First-principles data

[DD-PBE0 on HSE06 geometries] wurtzite AlN (P63mc), Hf on Al's site next to Ti on Al's site, charge 0, spin 1, about C1 symmetry, nucleus: Al with 4 N at 1.82 to 1.90 Å, 3.23 Å from the atom with the most spin: quadrupole coupling eQVzz/h of ²⁷Al = 3.06 MHz, net spin on the atom (in its Voronoi cell) = 0.013 electrons